Calculated properties

## TiZr2Br6 [Cm, No. 8]
r2SCAN meta-GGA results
vertical energy spacing from the valence band edge to the next band below: 0.00 eV
smallest vertical gap to the next band up among states near the conduction band edge: 0.08 eV
smallest energy separation to the next band among states near the valence band maximum: 0.00 eV
mean m* of the heavier charge carrier (r²SCAN): 0.99 mₑ
contrast in directionality between electrons and holes from r²SCAN: 13.6

## tetragonal AuCsI3 perovskite
r2SCAN+rVV10 results
vertical energy spacing from the valence band edge to the next band below: 0.57 eV
smallest vertical gap to the next band up among states near the conduction band edge: 1.86 eV
smallest energy separation to the next band among states near the valence band maximum: 0.39 eV
greater of the density-of-states masses m_de and m_dh: 1.30 mₑ

## ordered KMnAs0.5P0.5 [P4mm, No. 99]
r2SCAN meta-GGA results
vertical energy spacing from the valence band edge to the next band below: 0.00 eV
smallest vertical gap to the next band up among states near the conduction band edge: 0.01 eV
smallest energy separation to the next band among states near the valence band maximum: 0.00 eV

## AgLi4Cl5 [I4/mmm, No. 139]
r2SCAN+rVV10 results
vertical energy spacing from the valence band edge to the next band below: 1.14 eV
smallest vertical gap to the next band up among states near the conduction band edge: 2.37 eV
smallest energy separation to the next band among states near the valence band maximum: 1.05 eV
energy of the lowest opposite-spin conduction state above the conduction band minimum: 0.00 eV
absolute VBM offset between spin channels: 0.00 eV
heavier-carrier mean m*: 0.59 mₑ

## BiMg2I [R-3m, No. 166]
r2SCAN+rVV10 results
vertical energy spacing from the valence band edge to the next band below: 0.00 eV
smallest vertical gap to the next band up among states near the conduction band edge: 0.17 eV
smallest energy separation to the next band among states near the valence band maximum: 0.00 eV
limited electron density-of-states effective mass: 1.26 mₑ

## ordered Cd0.5Zn0.5PS3 [R3, No. 146]
r2SCAN+rVV10 results
vertical energy spacing from the valence band edge to the next band below: 0.59 eV
minimum direct CB1–CB2 splitting near the CBM: 1.11 eV
smallest energy separation to the next band among states near the valence band maximum: 0.19 eV

## Bi3O2SCl3 [P4mm, No. 99]
r2SCAN+rVV10 results
vertical energy spacing from the valence band edge to the next band below: 1.37 eV
smallest vertical gap to the next band up among states near the conduction band edge: 0.34 eV
smallest energy separation to the next band among states near the valence band maximum: 1.23 eV
heavier-carrier mean m*: 0.29 mₑ

## TlGe2I5 [I4/mcm, No. 140]
r2SCAN+rVV10 results
vertical energy spacing from the valence band edge to the next band below: 0.36 eV
smallest vertical gap to the next band up among states near the conduction band edge: 0.79 eV
smallest energy separation to the next band among states near the valence band maximum: 0.08 eV